Calculated properties

Calculations on ordered Cs₀.₅K₁.₅Te (P4̄m2) with PBEsol yield a Debye temperature from elastic wave velocities of 124.2 K.
Calculations on Li₂CaPbBr₆ (R3) with PBEsol yield a Debye temperature from elastic wave velocities of 161.0 K.
Calculations on HfNbTa₂Ge₂ (Cmcm) with MACE-MPA-0 (machine-learned potential) yield a Debye temperature from elastic wave velocities of 258.3 K.
Calculations on Zr₂NbRuN₄ (Pmm2) with PBEsol yield a Debye temperature from elastic wave velocities of 448.4 K.
Calculations on BaNi₂Si (Pmmn) with PBEsol yield a Debye temperature from elastic wave velocities of 252.3 K.
Calculations on ordered Cd₀.₂₅Mg₀.₇₅S₀.₂₅Te₀.₇₅ (R3m) with PBEsol yield a Debye temperature from elastic wave velocities of 193.6 K.
With AM05, we obtain for InGa2Sb3 (Imm2) a Debye temperature from elastic wave velocities of 235.8 K.
Calculations on NaScCuAgCl₆ (R3) with HSEsol+SOC yield a Debye temperature from elastic wave velocities of 215.2 K.
With PBEsol, we obtain for LaNiCu₂ (R3̄m) a Debye temperature from elastic wave velocities of 215.0 K.
Calculations on SrTiF₅ (C2/c) with SevenNet-0+D3(BJ) (machine-learned potential) yield a Debye temperature from elastic wave velocities of 318.4 K.
With PBEsol, we obtain for Nb₈In (Fmmm) a Debye temperature from elastic wave velocities of 317.4 K.
Calculations on Cs2SrCdBi2 (P-4m2) with HSE12 yield a Debye temperature from elastic wave velocities of 117.7 K.
Calculations on NaCu₃SSe (P3m1) with PBEsol yield a Debye temperature from elastic wave velocities of 207.5 K.
Calculations on RbZnP (P6₃/mmc) with LDA yield a Debye temperature from elastic wave velocities of 308.3 K.
With PBEsol, we obtain for YNi₄Sn (Cmmm) a Debye temperature from elastic wave velocities of 389.1 K.
With PBEsol, we obtain for Cs2NaLiSe2 (P-4m2) a Debye temperature from elastic wave velocities of 168.9 K.